DFT results

| Formula | System | Theory | Remark | Distance of closest approach at 1 eV [Å] | Distance of closest approach at 3 eV [Å] | Distance of closest approach at 10 eV [Å] | Distance of closest approach at 30 eV [Å] | Distance of closest approach at 300 eV [Å] | Distance of closest approach at 1000 eV [Å] |
|---|---|---|---|---|---|---|---|---|---|
| an isolated pair of neutral Se and Zr atoms | lowest electronic state found, head-on collision, by centre-of-mass energy | scalar-relativistic CCSD(T) | not checked against measurements | 1.792 | 1.737 | 1.608 | 1.412 | 0.865 | 0.623 |